gallium selenide (Ga3Se4) in Amm2 by r2SCAN+rVV10 → enthalpy of formation -0.63 eV atom⁻¹
V4MoS8 in Cm by r2SCAN → enthalpy of formation -1.11 eV atom⁻¹
aluminum tantalum tungsten oxide (AlTaWO7) in P2_1/c by r2SCAN+rVV10 → enthalpy of formation -2.85 eV atom⁻¹
Fe6Pd in Pmmm by r2SCAN → enthalpy of formation -0.04 eV atom⁻¹